DFT results

With transition-state theory on r2SCAN+rVV10 (no better than guessing on published processes), we obtain for the initial uptake of bis(cyclopentadienyl)ruthenium after the inhibitor bis(dimethylamino)dimethylsilane (100 Pa; a layer with a one-molecule gap in each cell wherever it stays) on bare TiN(100) vs. a-SiO2, σ(OH) = 4.1 nm⁻² (10 Pa precursor partial pressure) (remark: this method missed its lab check on sticking probabilities; first steps on ideal surfaces, not a film's selectivity; one patch of a glass that a learned potential made; the slab has a lower form; this approach missed its lab check on selectivity; uptake on SiO2 may be too high; uptake on TiN(100) is rough) a log₁₀ of the uptake selectivity ratio, TiN(100) over SiO2, at 150 °C of 20.3 and a log₁₀ of the uptake selectivity ratio, TiN(100) over SiO2, at 250 °C of 16.6.